First-principles data

HgGaPaO5 (C2/c) was studied in r2SCAN, where its splitting of the top two valence bands equals 0.13 eV.
C14H12Cl2O2 (P-1, No. 2) was studied in r²SCAN+rVV10, where its splitting of the top two valence bands equals 0.03 eV.
Within r2SCAN, SrTiO3 (R-3) is found to have a splitting of the top two valence bands of 0.00 eV.
Cs3Hf2P5S18 (Cc, No. 9) was studied in r²SCAN+rVV10, where its splitting of the top two valence bands equals 0.00 eV.
Mg2ZnWN4 (I-42m, No. 121) was studied in r2SCAN, where its splitting of the top two valence bands equals 0.15 eV.
CaSeO3 (P2_1/c, No. 14) was studied in r2SCAN, where its splitting of the top two valence bands equals 0.00 eV.
CaAl2Cl8 (I41/acd) was studied in r²SCAN+rVV10, where its splitting of the top two valence bands equals 0.00 eV.
CsAlO2 (Fd-3m) was studied in r2SCAN, where its splitting of the top two valence bands equals 0.00 eV.